Simulation summary

TS2 (Mo–O bond cleavage, MoO3 model cluster MoO2(OH)-OMoO2OH, aqueous F⁻ etchant), 2 further explicit waters, etchant at 1 mol/L, a path on which the metal first binds the new group; at this point: Mo-O breaks and H transfer | B3LYP-D4/C-PCM | Mo(central)–O(leaving) bond length 2.583 Å | modulus of the imaginary frequency ωi 617 cm-1